DFT results

At the r²SCAN level, Ag1 La2 Mg4 Rh1 (Amm2, no. 38) shows a N_5d(E_F) of La in states/(eV·La atom) of 1.00, a N_4f(E_F) of La in states/(eV·La atom) of 0.087, a N_4d(E_F) of Rh in states/(eV·Rh atom) of 0.30 and a N_4d(E_F) of Ag in states/(eV·Ag atom) of 0.029. At the r²SCAN level, Cu3 Zn1 Zr4 (P4/mmm, no. 123) shows a N_4d(E_F) of Zr in states/(eV·Zr atom) of 0.76, a N_3d(E_F) of Cu in states/(eV·Cu atom) of 0.11 and a N_3d(E_F) of Zn in states/(eV·Zn atom) of 0.012.